First-principles data

We ran ωB97X-D3(BJ) on gaseous MoCp(OH)2⁻ (triplet, anion of: (cyclopentadienyl)dihydroxomolybdenum) and found that its sum of the O and H Hirshfeld spin populations in each hydroxo ligand is 0.09.